Computed values

NaLi2Sc3N3Cl3 (space group Cm) by PBEsol => ΔEf -1.66 eV/atom
BiSbTe3 (space group R3m), sheet, 1 layer by PBE+D3(BJ) => ΔEf -0.08 eV/atom
calcium iron cobalt phosphide (CaFeCoP₂) (space group I4̄m2, #119) by PET-OMat-S (machine-learned potential) => ΔEf -0.87 eV/atom
Li9Ge4 (space group P63/mmc) by PW91 => ΔEf -0.38 eV/atom
In3Ga3As5P (space group Cm) by PBE (remark: doubtful: it includes the strain energy of another functional's geometry) => ΔEf -0.26 eV/atom
chalcopyrite GeMgP₂ by PET-MAD-S 1.6 (machine-learned potential) => ΔEf -0.40 eV/atom
Sb2Te3 (space group Pnma) by r2SCAN+rVV10 (remark: doubtful: it includes the strain energy of another functional's geometry) => ΔEf -0.09 eV/atom [expt.: Sb2Te3 (rhombohedral, R-3m): formation enthalpy = -56.5 kJ/mol (298 K)]
Mn-Fe-Ni compound MnFeNi₂ (space group P4/mmm, #123) by PBEsol (remark: doubtful: it includes the strain energy of another functional's geometry) => ΔEf 0.04 eV/atom